Calculated properties

Task: estimate the RPBE ΔSCF on r2SCAN+rVV10 geometries result for a surface Rh atom (bonded to 12 Rh; 2.2 Å below the surface's top heavy atom; one of 16 alike) of bare Rh(111).
Answer: Rh 3d5/2 binding energy (referenced to the Fermi level, calibrated to one measured line) 307.40 eV and EB(Rh 3d5/2) − EB(substrate Rh 3d5/2) 0.18 eV